AgAu2Ge (Cmcm) was studied in r2SCAN-L (remark: doubtful: it includes the strain energy of another functional's geometry), where its energy of mixing from Ag3Ge and Au3Ge in the P63/mmc structure equals -36.95 meV/atom.